First-principles data

Crystal & Functional & Remark & per-cation energy referenced to the corresponding crystalline oxide [eV] \\
\hline
a-SiO2/a-HfO2 interface with VO_x interlayer & r²SCAN & a learned potential made the glass & -0.210 \\